Simulation summary

| Formula | Symmetry | System | Theory | Remark | Result |
|---|---|---|---|---|---|
| wurtzite AlN | P63mc | Be on Al's site next to interstitial H, net spin 1 μB at charge -1 and 0 μB at charge -2 | HISS | one charge is never the lowest (negative U); the pair isn't bound at some charges; this method missed its lab check | transition level above valence band (-1/-2) 3.34 eV; transition level below conduction band (-1/-2) 3.28 eV |
| 3C-SiC | F-43m | Co on Si's site, 3C polytype, charge 0, spin 1/2, about Cs symmetry, nucleus: Co with 4 C at 1.93 to 1.94 Å, part of the defect and with the most spin | DFT-HSE06 | - | net spin on the atom (in its Voronoi cell) 1.424 electrons; net s spin on the atom (in its PAW sphere) 0.011 electrons; net p spin on the atom (in its PAW sphere) 0.007 electrons; net d spin on the atom (in its PAW sphere) 1.329 electrons |
| bixbyite In2O3 | Ia-3, #206 | Ir at the In position, In site (S6), charge +1, total moment 1 μB | HSE06 (partly with r2SCAN force constants) + T-matrix | not checked against measurements; the defect's scattering is probably a little low; a charged defect's resonance can depend on the cell's size; leaves out scattering by the defect's spin or reorientation | lowest resonant phonon-scattering frequency (sharp or broad, from the scattering phase shifts) 3.8 THz |
| O vacancy near the interface of SiO2 on Si-strained Si0.75Ge0.25(110) | - | 2.6 Å from interface 2 in a-SiO2, coordinated by 2 Si | DFT-HSE06 | one site in one model; the carrier is trapped on other atoms nearby; its rebonding leaves an atom further out short of a bond | shortest distance across the vacancy, Si-Si (charge state +1) 4.95 Å; largest Hirshfeld spin of one atom, on Si (charge state +1) 0.53 μB |
| diffusion of the Si self-interstitial along the coincidence interface of Si-terminated CoSi2(111) with two sheets of graphene | - | supercell with 3:7 surface unit cells, rotation angle 10.9°, in-plane strains in graphene of 0.1% and 0.1% | RPBE+D4 | the same calculation in r2SCAN missed its lab check; an idealized interface; the defect's lowest form includes an antisite, and might come apart; its electronic state is unsure; its dispersion energy is unsure | segregation energy from the same defect in bulk CoSi2 (negative if bound) -1.57 eV |
| ZnO | - | Ag-In pair (Ag_Zn–In_Zn), charge +1, spin 1/2, about C1 symmetry, nucleus: Ag with 4 O at 2.06 to 2.38 Å, part of the defect and with the most spin | DFT-HSE06 | - | net spin on the atom (in its Voronoi cell) 0.446 electrons; net p spin on the atom (in its PAW sphere) 0.003 electrons; net d spin on the atom (in its PAW sphere) 0.427 electrons |
| initially bare rutile GeO2(110), after replacing 2.8 O per nm² by 2 Br each | - | 1.07 nm² cell | HSE06//r2SCAN+rVV10 | sensitive to the slab's thickness | shift of the vacuum level from the unmodified surface (against the potential deep in the slab) -0.24 eV |
| the reaction Al(iPr-amd)* → Al* + iPr-amd* on Al-terminated Ni2Al3(10-11) | - | iPr-amd: N,N'-diisopropylacetamidinate | harmonic transition-state theory on optB88-vdW//rev-vdW-DF2 | the same calculation in rev-vdW-DF2 missed its lab check on barriers; DFT didn't follow the whole path | log10 of the forward rate constant in s⁻¹ (200 °C) 3.9; log10 of the forward rate constant in s⁻¹ (300 °C) 5.7; log10 of the forward rate constant in s⁻¹ (400 °C) 6.9; log10 of the backward rate constant in s⁻¹ (300 °C, per site at unit coverages) -0.4 |
| cubic NbC | Fm-3m, #225 | Pd at the C position | DFT-r2SCAN | - | Bader charge of Pd -1.02 e; magnetic moment of Pd 0 μB; relaxation volume 12.6 Å³; shortest Pd-Nb distance 2.49 Å; shortest Pd-C distance 3.18 Å |
| (110) CuCl surface | - | ligand transfer Cl* + SiI(CH3)3 → I* + SiCl(CH3)3, which hands I to a top Cu atom (originally bonded to 3 Cl), cell area 1.60 nm² | ωB97M-V//r2SCAN+rVV10 | not checked against measurements; the whole slab distorted, so it may not be the real surface | adsorption energy before reaction (negative if bound) -0.75 eV; reaction energy (from the separated reactants to the separated products) -0.58 eV; reaction energy (from the separated reactants to the adsorbed products, before desorption) -0.51 eV; desorption energy of the gaseous product -0.07 eV; reaction energy (from the separated reactants to the separated products, in the surface's lowest form found) -0.70 eV |
| Ni3Si | Pm-3m | In on Ni's site | DFT-r2SCAN | not checked against measurements | solution energy (against bulk In and bulk Ni) 1.95 eV |
| the reaction HfF4* + SiH3* → HfF3* + SiH3F* on Si-terminated HfSi(210) (axes b < c < a) | - | - | rev-vdW-DF2 | this method missed its lab check | activation barrier from the separately adsorbed reactants 0.95 eV |
| antipolar orthorhombic (Pbca) HfO2 co-doped with 3.12 cat.% Si and 3.12 cat.% Ce | - | σ = 0, single SQS configuration, Hf30SiCeO64 | r2SCAN+rVV10 | - | effective coordination number of Si 4.7; mean bond length of Si 1.770 Å; effective coordination number of Hf 6.8; mean bond length of Hf 2.133 Å; effective coordination number of Ce 6.7; mean bond length of Ce 2.252 Å |
| MoO2Br2 adsorbed on Si-terminated Mo3Si(110) precovered with 14.8 H per nm² | - | 1.35 nm² cell | r2SCAN+rVV10//rev-vdW-DF2 | the same calculation in rev-vdW-DF2 missed its lab check on clean surfaces; the layer rearranges into a higher form than its reference, and a lower one may exist | adsorption energy (negative if bound) -3.69 eV |
| nitrided SiO2 on the polar faces of 4H-SiC | - | Si atom (bonded to 3 C at 1.87 to 1.90 Å; 3.2 Å from the defect's centre; 0.8 Å into the 4H-SiC from the interface at the Si face (0001) of 4H-SiC) at an O vacancy with added H (charge 0; spin moment 1 μB; 1.6 Å into the amorphous SiO2 from the interface at the Si face (0001) of 4H-SiC) in a stack | DFT-HSE06 | one small model of the interface; a lower structure may be missing | intrinsic-atomic-orbital (IAO) charge of Si (ground state) 0.75 e |
| a-InGaZnO (In:Ga:Zn = 2:3:1) | - | O atom (bonded to 1 In, 1 Ga and 1 Zn; 3.24 Å from the defect) at interstitial H (charge -1; as a hydroxyl; nearest metals Ga at 2.3 Å, Zn at 2.5 Å, Zn at 2.8 Å, Ga at 2.9 Å and In at 2.9 Å) | HSE06 on r2SCAN geometries | such values missed their lab check; a learned potential made the glass; it may ionize in a larger cell; metals trap two of the electrons, and in HSE06 such forms are almost never as stable as charge +1 | quadrupole coupling C_Q of ¹⁷O 5.11 MHz |
| clean Ge(001)-2×1 | - | band of the Ge-B stretch of BH2 bonded to two Ge (mixed with the skeletal bend at GeH bonded to B and two Ge; the higher in wavenumber of 2 such; one mode per cell) at the reacting site after the step BH3(g) → BH2* + H* (at the two atoms of one dimer (bare Ge and bare Ge)), 2.6 nm² cell | r2SCAN+rVV10 | not checked against measurements; other bonds also changed, which the equation doesn't show; the product may have lower forms | infrared intensity (per cell, field normal to the surface) 0.6 km/mol |
| monoclinic Ga2O3 | - | C-Li pair (C_O–Li_i), defect charge -1, O site with CN = 4, host d(O–Ga) = 1.87–2.07 Å | DFT-r2SCAN | such values missed their lab check, which had only other elements | initial-state Ga 2p binding-energy shift from the perfect crystal (one atom 1.8 Å from the defect's centre, the lower in value of 2 sorts there) -0.70 eV; initial-state Ga 2p binding-energy shift from the perfect crystal (one atom 1.8 Å from the defect's centre, the higher in value of 2 sorts there) -0.57 eV; initial-state Ga 2p binding-energy shift from the perfect crystal (mean over 2 atoms 2.8 Å from the defect's centre) -0.89 eV; initial-state Ga 2p binding-energy shift from the perfect crystal (mean over 2 atoms 3.5 Å from the defect's centre) -0.23 eV |
| Pt(111) with a quarter monolayer of O adsorbed at fcc hollows in a (2×2) pattern | - | surface O atom (bonded to H and Pt; 0.9 Å above the adsorbate-free surface's top heavy atom) beside the adsorbed product of the step Ru(dmbd)(CO)3 → C9H9O3Ru* + H* (Ru(dmbd)(CO)3 dissociates at a C-H bond of one of the diene's methyls; dmbd = 2,3-dimethylbutadiene), at a coverage of 0.94/nm² | PBEsol ΔSCF on r2SCAN+rVV10 geometries | its lab check passed, but had no case like this; the program warned about the relaxation's electronic state; the product may have lower forms | core-level O 1s binding energy (from the Fermi level, calibrated to one measured line) 529.63 eV |
| SiO2(101) surface in the α-cristobalite phase with a silanol number of 4.9 OH/nm² (single silanols) | - | etch step (*O)3SiF + HCl(g) + NH3(g) → (*O)2SiClF + *OH + NH3(g) (HCl breaking the Si-O back bond, with NH3 as the proton's relay), in-plane cell area of 1.63 nm² | r2SCAN+rVV10 | this method missed its lab check on barriers; a higher saddle may lie on the way; the saddle covers only a later part of the step | transition-state energy (relative to the separated reactants) 0.08 eV |
| adsorbed tantalum cluster of 6 atoms on single-layer MoSe2 | - | adsorption only, no surface reaction | HSE06+D3(BJ)//r2SCAN+rVV10 | the same calculation in r2SCAN+rVV10 missed its lab check; rests on an intact structure that is metastable against reacting with the surface; the flat form isn't level | energy of the heaped or upright form less the flat-lying form -3.49 eV |
| 2H-MoTe2 | P63/mmc, #194 | Cr at the Mo position | r2SCAN+rVV10 | - | unpaired electrons (charge -1) 1 |
| a regular Si-Si bond with added F near the interface of SiO2 on relaxed Si0.25Ge0.75(001) | - | 0.7 Å into the Si0.25Ge0.75 from interface 2 | DFT-HSE06 | one site in one model; shallow levels aren't counted; the passivant doesn't stay bonded at the defect; the defect moves or rebonds away from this site | stable charge with the Fermi level at the VBM of Si0.25Ge0.75 1 e; stable charge with the Fermi level at the CBM of Si0.25Ge0.75 -1 e |
| SiH2Cl2* → SiHCl2* + H* on Si-terminated C54-TiSi2(111) with 15.4 F/nm² preadsorbed | - | A = 1.36 nm² | optB88-vdW//rev-vdW-DF2 | the same calculation in rev-vdW-DF2 missed its lab check on clean surfaces' barriers; the layer has a lower arrangement that the search missed; the surface itself rearranges; counts from the reactant's rearranged layer; may include a further rebuilding of the surface | energy of the transition state relative to the gas-phase reactant 1.00 eV |
| 2H-WSe2 | - | Nb-O pair (Nb_W–O_Se), 2H polytype, experimental lattice constants, charge state -1 | DFT-r2SCAN | - | Bader charge of W (mean over 2 atoms 2.4 Å from the defect's centre) 1.27 e; Bader charge of Se (one atom 2.5 Å from the defect's centre) -0.60 e; Bader charge of Se (mean over 2 atoms 2.8 Å from the defect's centre) -0.64 e; Bader charge of Se (mean over 2 atoms 3.4 Å from the defect's centre) -0.62 e; Bader charge of W (mean over 2 atoms 3.5 Å from the defect's centre) 1.07 e; Bader charge of Se (mean over 2 atoms 3.5 Å from the defect's centre) -0.57 e |
| galena (PbS) | - | Sb at the Pb position | r2SCAN+rVV10 with HSE06 band edges | a further charge may be stable; this method missed its lab check | highest stable charge 1 e; lowest stable charge 0.00 e |
| Ir(100) with adsorbed OCFO | - | - | RPBE//rev-vdW-DF2 | the same calculation in rev-vdW-DF2 missed its lab check | formation energy (against H2O(g), CH4(g), HF(g) and H2(g)) 2.46 eV |
| rhombohedral LaAlO3 | R-3c | Li migration by the interstitial mechanism, path: the lowest for long-range travel, charge +1 | DFT-HSE06 | rough, as the host's stress is far from linear; depends on the cell's size; not checked against measurements | migration volume (positive if pressure raises the barrier) 2.4 Å³; slope of the migration barrier with tensile biaxial strain in the (001) plane -149 meV/%; slope of the migration barrier with tensile strain under uniaxial stress along [100] (minimum over orientations) -258 meV/%; slope of the migration barrier with tensile strain under uniaxial stress along [100] (maximum over orientations) 80 meV/% |
| oxygen vacancy (V_O) close to the interface between amorphous HfO2 and amorphous SiO2 (model 2) | - | 1.8 Å into the amorphous HfO2 from interface 1, total charge 0, reaction: among the atoms of the O vacancy + H2, a step that breaks Hf-O, Hf-O, Hf-H, Hf-H, Hf-O and Hf-O and forms Hf-H, Hf-H, Hf-O and Hf-H | DFT-HSE06 | one path at one site in one model; a more direct path may be much lower; not checked against measurements | energy of the transition state relative to the neutral site alone and H2 in the gas -0.38 eV |
| NbN | P-6m2 | dissolved Hf, rich limits set by the pure elements or spontaneous vacancies, ignoring other compounds | RPBE on r2SCAN geometries | the same calculation in r2SCAN missed its lab check | equilibrium activation energy of diffusion by Nb vacancies, from its most stable site (Nb-rich) 5.69 eV; equilibrium activation energy of diffusion by Nb vacancies, from its most stable site (N-rich) 3.78 eV |
| cubic Y2O3 | Ia-3 | Si on Y's site next to interstitial H, charge +2, on the Y site with 6 O at 2.25 to 2.33 Å, atom: Si with 4 O at 1.68 to 1.69 Å, part of the defect | DFT-r2SCAN | - | Bader charge of Si (ground state) 3.16 e |
| pristine β-Si3N4(0001) | - | N atom (bonded to C and W, and to Si of the surface) of intact adsorbed W(NtBu)2(NMe2)2, at a coverage of 0.67/nm² | r2SCAN ΔSCF on r2SCAN+rVV10 geometries | not checked against measurements; the surface is metastable, as it has a lower form; partly dissociated, with a bond stretched by over 18% | initial-state part of the N 1s shift (relative to N bonded to C and W in gaseous W(NtBu)2(NMe2)2) 1.74 eV |